{"formula": "ordered In0.5Ga0.5Sb", "sg": "P3m1", "xc": "revPBE", "formation energy per atom [eV per atom]": -0.14}